Computed values

r2SCAN molecular dynamics run on Si(100)-(2×1), with one H on each dimer atom, then modified (H replaced by Cl: 6.8 per nm²), recoil ejection of Cl from the surface, kick along the outward normal to the Cl atom, which has 1 Cl-Si bond to the surface and is outermost, 1.18 nm² cell at 0 K, one trajectory after a recoil of 5.111 eV finished: upward displacement of the Cl atom at 10.13 fs = 0.51 Å, upward displacement of the Cl atom at 22.51 fs = 1.04 Å, upward displacement of the Cl atom at 38.02 fs = 1.57 Å, upward displacement of the Cl atom at 58.61 fs = 2.08 Å, upward displacement of the Cl atom at 82.46 fs = 2.53 Å